Simulation summary

## orthorhombic CaMg₂Bi₂ in Fmmm
hybrid DFT (HSE06) results
lattice constant a: 4.475 angstrom
c: 14.80 angstrom
ρ: 5.678 g/cm³
mean NN distance: 3.083 angstrom
average distance between Ca and its 8 nearest neighbours: 3.632 angstrom
experiment: CaMg2Bi2 (Al2CaSi2 type, P-3m1): density = 5.8 g/cm³ (direct density measurement)

## MnCo3 in I4/mmm, (100) surface, 3.5 Å film
hybrid DFT (HSE06) results
total magnetic moment per atom: 2.54 Bohr magnetons per atom

## tetragonal CaPb₄S₅ in I4/m, Ga atom occupying a Pb lattice site (GaPb), 1/12 substitution
AM05 results
remark: doubtful: it includes the strain energy of another functional's geometry
substitution energy E_sub: 0.98 eV

## rhombohedral Y₂Co₃Rh in R3̄m
DFT (PBEsol) results
remark: not the ground state
total magnetic moment per atom: 0.39 Bohr magnetons per atom

## monoclinic Mg₆Pt₅Ag in P2/m
DFT (PBEsol) results
B_0: 124 GPa

## orthorhombic Rb₃NbSe₃Te in Cmc2₁
hybrid DFT (HSE06) results
formation energy per atom: -1.16 eV atom⁻¹

## Mg2Zn3S3Te2 in R3m, neutral Zn interstitial, 30-atom cell
hybrid DFT (HSE06) results
calculated widest band gap in the vicinity of the Fermi level: 1.283 eV
calculated HOMO-LUMO energy gap ΔE_HL: 1.283 eV

## orthorhombic SrNi₂Ga₂ in Cmme, Co atom occupying a Ni lattice site (CoNi) (5-fold site), 1/12 substitution
PET-OMat-S (machine-learned potential) results
substitution energy E_sub: 0.57 eV

## rhombohedral strontium dithionate (SrS₂O₆) in R3, free-standing 2D crystal, 4 monolayers
r²SCAN+D3(BJ) results
cleavage energy E_cl: 0.13 J m⁻²

## hexagonal Ru₃Co in P6₃/mmc
DFT (PBEsol) results
lattice constant a: 5.266 angstrom
c: 4.162 angstrom
ρ: 12.04 g/cm³
mean NN distance: 2.558 angstrom
shortest interatomic distance d_min: 2.558 angstrom

## orthorhombic Ti₂I₅Br in Amm2
PET-OMat-S (machine-learned potential) results
remark: doubtful: it includes the strain energy of another functional's geometry
formation energy per atom: -1.01 eV atom⁻¹

## rhombohedral MgHf₂C in R3̄m, N atom occupying a C lattice site (NC), 1/13 substitution
DFT (LDA) results
remark: doubtful: it includes the strain energy of another functional's geometry
substitution energy E_sub: -2.28 eV